Calculated properties

PbO (P63mc), sheet, 1 layer / rVV10 / conduction band minimum below the vacuum level 2.4 eV
monoclinic SnKFBr₂ (P2₁/m), two-dimensional structure, 1 monolayer / LDA / conduction band minimum below the vacuum level 3.2 eV